Calculated properties

- transition state for F penetration into the Si-terminated TaSi2(10-12) surface, the least strongly bound of 4.9 F/nm² adsorbed atoms (5 per cell), the others staying on the surface, on the path between its preferred site in the top 2.15 Å and its preferred site 2.15 to 4.3 Å below the surface: rev-vdW-DF2 (remark: the saddle leads to a state with a displaced host atom) signed vertical distance of F above the clean slab's top atoms -2.48 Å, distance from the fluorine atom to its nearest tantalum neighbor 2.24 Å, distance from the fluorine atom to its nearest silicon neighbor 2.59 Å, nearest-neighbor F–F distance between this atom and the rest of the layer 5.31 Å, net Bader charge of F -0.79 e
- surface-bound atomic fluorine on copper (100), weakest-bound F at 5.1 atoms/nm² (3/cell), most stable site, others still adsorbed: rev-vdW-DF2 signed vertical distance of F above the clean slab's top atoms 1.52 Å, distance from the fluorine atom to its nearest copper neighbor 1.96 Å, nearest-neighbor F–F distance between this atom and the rest of the layer 3.82 Å, net Bader charge of F -0.67 e